First-principles data

Si(100)-(2×1) with the dangling bond of every dimer atom saturated by one H, Cu atom (in C5H7CuO2; bonded to 2 O, and to 2 Si of the surface) of the adsorbed product of the step Si-H* + Cu(acac)2 → Si-Cu(acac)* + Hacac, coverage = 0.85/nm2
functional: r2SCAN ΔSCF on r2SCAN+rVV10 geometries
remark: its lab check passed, but had no case like this; its calibration, in a metal, may not carry over; the product may have lower forms; less sure for a transition metal in a compound
Cu 2p3/2 core ionization energy (relative to the vacuum level of the surface with no adsorbate, calibrated using one experimental peak): 937.45 eV

bare Cu(111), surface Cu atom (bonded to 9 Cu, and to C of the adsorbate; 0.2 Å above the adsorbate-free surface's top heavy atom) beside the adsorbed product of the step Cu(acac)2 → Cu(acac)* + acac*, coverage 1.14 per nm²
functional: PBEsol ΔSCF on r2SCAN+rVV10 geometries
remark: its lab check passed, but had no case like this; the product may have lower forms
Cu 2p3/2 core-level binding energy relative to EF (calibrated against one experimental peak): 932.60 eV
binding energy offset of the copper 2p3/2 photoemission peak from the substrate's own peak: -0.21 eV

bare Cu2O(111), surface Cu atom (bonded to O, and to S of the adsorbate; 0.6 Å below the adsorbate-free surface's top heavy atom) beside intact adsorbed EtSH, coverage 0.81 per nm²
functional: PBEsol ΔSCF on r2SCAN+rVV10 geometries
remark: its lab check passed, but had no case like this; another termination may be more stable; the surface is metastable, as it has a lower form; its calibration, in a metal, may not carry over; less sure for a transition metal in a compound
Cu 2p3/2 core ionization energy (relative to the vacuum level of the surface with no adsorbate, calibrated using one experimental peak): 938.18 eV